crystal, system, method, remark, result
polar Pca2₁ phase of HfO₂ with 9.38 cat.% Al and 9.38 cat.% V, "zero external stress, one Hf₂₆Al₃V₃O₆₄ SQS supercell, one domain, index 1 for the long axis and 3 for the polar axis, pointing along P relative to fluorite", r²SCAN+rVV10, not checked against measurements, piezoelectric charge constant d31 -19.9 pm/V; piezoelectric charge constant d32 -4.9 pm/V; piezoelectric charge constant d15 -33.9 pm/V; piezoelectric charge constant d24 10.2 pm/V
a-In–Ga–Zn–O with cation ratio In:Ga:Zn = 1:3:6, "Zn atom (bonded to 4 O; to 5 O without the defect; 3.22 Å from the defect) at interstitial H (charge -1; as a hydroxyl; nearest metals Zn at 2.6 Å, Zn at 2.6 Å, Zn at 2.6 Å, Ga at 2.7 Å and Zn at 2.7 Å)", r²SCAN, "not checked against measurements; a learned potential made the glass; metals trap two of the electrons, and in HSE06 such forms are almost never as stable as charge +1; includes a lasting rearrangement of the glass; without the cell's charged background, about 0.2 eV higher per unit of positive charge; with the core hole its sign may differ", Zn 1s BE shift (initial state only) vs. mean Zn BE of the defect-free film 0.06 eV; initial-state zinc 1s core-electron binding energy minus that of the same atom without the defect 0.54 eV
a-In–Ga–Zn–O with cation ratio In:Ga:Zn = 1:3:2, "Ga atom (bonded to 4 O at 1.83 to 1.86 Å), pristine, quenched model 6", r²SCAN, such values missed their lab check; a learned potential made the glass, ⁷¹Ga QCC (C_Q) 6.9 MHz; quadrupolar asymmetry 0.26
ligand redistribution IrF₆(g) + In(CH₃)₃(g) → Ir(CH₃)F₅(g) + In(CH₃)₂F(g), -, ωB97X-D3(BJ), -, "Ir-C bond length in the first product (bond formed by the reaction) 2.06 Å; first-product Mayer bond order for the newly created Ir–C bond 0.98; Hirshfeld charge of Ir in the first product 0.80 e; length of the newly formed In–F bond in the second product 1.98 Å; Mayer's bond order for the new indium-fluorine bond in the second-listed product 0.78; q(In) (Hirshfeld, second product) 0.68 e"
a-In-Ga-O (cation ratio In:Ga = 1:2), "O atom (bonded to 2 In and 1 Ga; to 2 In and 2 Ga without the defect; 3.10 Å from the defect) at interstitial H (charge +1; as a hydroxyl; nearest metals Ga at 2.2 Å, Ga at 2.4 Å, Ga at 2.5 Å, In at 2.9 Å and Ga at 3.3 Å)", r²SCAN, "not checked against measurements; a learned potential made the glass; without the cell's charged background, about 0.2 eV higher per unit of positive charge; with the core hole its sign may differ", O 1s BE shift (initial state only) vs. mean O BE of the defect-free film 0.09 eV; initial-state oxygen 1s core-electron binding energy minus that of the same atom without the defect -0.55 eV
zincblende boron nitride, "point defect B_N, net magnetization 0 μB (q = +2), 1 μB (q = +1)", HISS, a lower electronic state was found; the spin is unsure; such values missed their lab check, "Franck–Condon shift d_FC in charge state +2, from the geometry of charge state +1 0.97 eV; dimensionless Huang–Rhys coupling constant S for the defect relaxing in charge state +2 from its charge +1 geometry 11; effective mode energy in charge state +2, one-dimensional +2/+1 configuration coordinate 81 meV; Franck–Condon shift d_FC in charge state +1, from the geometry of charge state +2 1.20 eV; dimensionless Huang–Rhys coupling constant S for the defect relaxing in charge state +1 from its charge +2 geometry 10; effective mode energy in charge state +1, one-dimensional +2/+1 configuration coordinate 113 meV"
Mg-substituted wurtzite ZnS (33.3% cation-site substitution), "cell and ions relaxed to zero stress, single Zn₃₂Mg₁₆S₄₈ SQS cell", r²SCAN, not checked against measurements, electromechanical coupling factor kt² 1.2 %
clean 2×1-reconstructed Si(001) surface, "band of the bend of GeH bonded to three Si (2 modes per cell) at the reacting site after the step NH3(g) → NH2* + H* (at neighbouring atoms of two dimers in one row (bare Ge and bare Ge)), A_cell = 2.4 nm²", r²SCAN+rVV10, not checked against measurements; the product may have lower forms, IR band intensity per simulation cell (electric field along the surface normal) 0.2 km/mol